Task: estimate the DFT-HSE06 result for K4NaLi3S2Se2 (Fmm2) (remark: doubtful: it includes the strain energy of another functional's geometry).
Answer: ΔE_mix vs. P4mm K2Li2SSe and P4mm K2Na2SSe 14.32 meV per atom